sinoite (Si2N2O), Al–vacancy complex (Al_Si–V_N), charge -1, spin 1/2, about C1 symmetry, nucleus: Si with 1 O at 1.63 Å and 3 N at 1.70 to 1.73 Å, 2.95 Å from the atom with the most spin by DD-PBE0 on HSE06 geometries (remark: the isotropic part lacks core polarization) -> isotropic ²⁹Si hyperfine coupling a -29.3 MHz, axial ²⁹Si hyperfine coupling b (A∥ = a + 2b) -2.12 MHz
4H-SiC in P63mc, carbon–silicon divacancy (V_C–V_Si), 4H polytype, charge +1, spin 3/2, on the hexagonal site of C and the hexagonal site of Si, about C3v symmetry, nucleus: Si with 4 C at 1.84 to 1.90 Å, 1.84 Å from the atom with the most spin, mean of 6 alike by DD-PBE0 on HSE06 geometries (remark: a state with opposed spins is lower; not HSE06's ground state; the isotropic part lacks core polarization) -> isotropic ²⁹Si hyperfine coupling a 9.95 MHz, axial ²⁹Si hyperfine coupling b (A∥ = a + 2b) 0.17 MHz
c-Si, Ti interstitial (Ti_i), charge +2, spin 1, about C3v symmetry, nucleus: Si with 4 Si at 2.34 to 2.47 Å and 1 Ti at 2.48 Å, 2.48 Å from the atom with the most spin, mean of 3 alike by DD-PBE0 on HSE06 geometries (remark: the isotropic part lacks core polarization) -> isotropic ²⁹Si hyperfine coupling a 6.58 MHz, axial ²⁹Si hyperfine coupling b (A∥ = a + 2b) -0.95 MHz
beta-Si3N4 in P63/m, Mg–O complex (Mg_Si–O_N), charge 0, spin 1/2, on the N site with 3 Si at a mean 1.74 Å, about C1 symmetry, nucleus: Si with 4 N at 1.73 to 1.74 Å, 3.34 Å from the atom with the most spin by DD-PBE0 on HSE06 geometries (remark: the isotropic part lacks core polarization) -> isotropic ²⁹Si hyperfine coupling a 3.93 MHz, axial ²⁹Si hyperfine coupling b (A∥ = a + 2b) -0.49 MHz